Calculated properties

Q: What does LDA give for Mg<sub>2</sub>Ge<sub>4</sub>TeS<sub>2</sub>Se<sub>3</sub> in Cm (remark: doubtful: it includes the strain energy of another functional's geometry)?
A: The mixing energy relative to Mg<sub>2</sub>Ge<sub>4</sub>S<sub>3</sub>Se<sub>3</sub> and Mg<sub>2</sub>Ge<sub>4</sub>Te<sub>3</sub>Se<sub>3</sub> in the Cm structure is 6.597 meV atom⁻¹.

Q: What does WC give for Mg<sub>2</sub>Ge<sub>4</sub>Te<sub>2</sub>SSe<sub>3</sub> in Cm (remark: doubtful: it includes the strain energy of another functional's geometry)?
A: The mixing energy relative to Mg<sub>2</sub>Ge<sub>4</sub>S<sub>3</sub>Se<sub>3</sub> and Mg<sub>2</sub>Ge<sub>4</sub>Te<sub>3</sub>Se<sub>3</sub> in the Cm structure is -5.035 meV atom⁻¹.